Simulation summary

1. NiAg (Pmma), in the ferromagnetic phase: DFT (PBEsol) net magnetization 0.13 Bohr magnetons per atom
2. CaV2In4 (I4/mmm): r2SCAN meta-GGA (remark: not the ground state) net magnetization 0.66 Bohr magnetons per atom
3. FeIr2Al4 (I4/mmm), on the lattice of FeCo2Al4: r²SCAN-L net magnetization 0.00 Bohr magnetons per atom
4. MnI3 (P63/mcm): vdW-DF-C09 net magnetization 0.99 Bohr magnetons per atom
5. PuH3 (plutonium(III) hydride) (P63/mmc): HSE06 hybrid DFT net magnetization 1.25 Bohr magnetons per atom
6. Fe2PtPd3Ir2 (Pmmm): r2SCAN meta-GGA net magnetization 1.16 Bohr magnetons per atom
7. Ti2Ag3 (I4/mmm): DFT (PBEsol) net magnetization 0.26 Bohr magnetons per atom
8. Fe6Cu3PdNi2 (P4/mmm): DFT (PBEsol) net magnetization 1.43 Bohr magnetons per atom
9. AgCo4MnSe8 (F-43m): DFT (PBEsol) net magnetization 0.29 Bohr magnetons per atom
10. Sr3MgFe2O9 (P-3m1), -4.5% biaxial strain in the (0001) plane, other dimensions held: LAK net magnetization 0.00 Bohr magnetons per atom
11. MgV2O5 (Cmcm), under +1.12% shear between [001] and [100]: DFT (PBEsol) net magnetization 0.25 Bohr magnetons per atom
12. Ni3Pt (P63/mmc), on the lattice of Ni3Fe: r2SCAN meta-GGA net magnetization 0.65 Bohr magnetons per atom; vs measured: unstrained Ni0.75Pt0.25 (alloy): saturation moment per atom = 0.44 μB
13. W2CoPt (Pmmm), on the lattice of W2IrPt: LAK net magnetization 0.35 Bohr magnetons per atom
14. V3Te2Se2 (C2/m), spins alternating (010) planes: HSE06 hybrid DFT net magnetization 0.00 Bohr magnetons per atom
15. AgNi2VS4 (P-42m): r2SCAN meta-GGA net magnetization 0.25 Bohr magnetons per atom
16. MnRhCoAl (F-43m): r2SCAN meta-GGA net magnetization 1.08 Bohr magnetons per atom
17. IrNi3Cu2 (P-3m1): r²SCAN+rVV10 net magnetization 0.50 Bohr magnetons per atom
18. BaLaFeTiO6 (I-4): vdW-DF2 (remark: not the ground state) net magnetization 0.50 Bohr magnetons per atom
19. CuMnS2 (P63/mmc): PBEsol+SOC net magnetization 0.52 Bohr magnetons per atom
20. Fe5Ni6Ge (C2/m): HSE06 hybrid DFT net magnetization 1.66 Bohr magnetons per atom
21. Fe4Ni2GaSn (P-4m2): r2SCAN meta-GGA net magnetization 1.35 Bohr magnetons per atom
22. Mn7Ga2O6 (C2/m): DFT (PBEsol) net magnetization 1.48 Bohr magnetons per atom
23. LaSm3N4 (Pm-3m), -1.2% uniaxial strain along [110]: HISS net magnetization 1.88 Bohr magnetons per atom
24. Ce2FeGe4 (Amm2), -2% strain applied along the [100] axis: DFT (PBEsol) net magnetization 0.12 Bohr magnetons per atom